compound	symmetry	functional	result
monoclinic intermetallic CoNi4Pt3	C2/m, monoclinic	DFT-r2SCAN	Co-projected spin moment magnitude from a calculation with spin-orbit coupling 2.07 Bohr magnetons; Ni-projected spin moment magnitude from a calculation with spin-orbit coupling 0.91 Bohr magnetons; total spin mag. moment incl. SO coupling 5.97 μB per formula unit
tetragonal intermetallic Pt3Ag2	I4/mmm, tetragonal	DFT-r2SCAN	Pt-projected spin moment magnitude from a calculation with spin-orbit coupling 0.00 Bohr magnetons
rhombohedral intermetallic Hf2ZrTaCo8	R3m, rhombohedral	DFT-r2SCAN	Hf-projected spin moment magnitude from a calculation with spin-orbit coupling 0.25 Bohr magnetons; Zr-projected spin moment magnitude from a calculation with spin-orbit coupling 0.22 Bohr magnetons; Ta-projected spin moment magnitude from a calculation with spin-orbit coupling 0.15 Bohr magnetons; Co-projected spin moment magnitude from a calculation with spin-orbit coupling 1.37 Bohr magnetons; total spin mag. moment incl. SO coupling 8.74 μB per formula unit
monoclinic sodium manganese hafnium selenide (Na2MnHf2Se6)	C2/m, monoclinic	r²SCAN+rVV10	Mn-projected spin moment magnitude from a calculation with spin-orbit coupling 4.41 Bohr magnetons
monoclinic intermetallic Ni2Pt6Au	C2/m, monoclinic	DFT-r2SCAN	Ni-projected spin moment magnitude from a calculation with spin-orbit coupling 1.18 Bohr magnetons
Li2CaPuF8	I-4	DFT-r2SCAN	Pu-projected spin moment magnitude from a calculation with spin-orbit coupling 3.41 Bohr magnetons; total spin mag. moment incl. SO coupling 3.85 μB per formula unit
cubic cesium neptunium sulfide (CsNpS3)	Pm-3m, cubic	r²SCAN+rVV10	Np-projected spin moment magnitude from a calculation with spin-orbit coupling 2.17 Bohr magnetons; S-projected spin moment magnitude from a calculation with spin-orbit coupling 0.15 Bohr magnetons; total spin mag. moment incl. SO coupling 1.86 μB per formula unit
tetragonal Ti2CoIr2AuAl2	P-4m2, tetragonal	DFT-r2SCAN	Co-projected spin moment magnitude from a calculation with spin-orbit coupling 1.63 Bohr magnetons; total spin mag. moment incl. SO coupling 1.85 μB per formula unit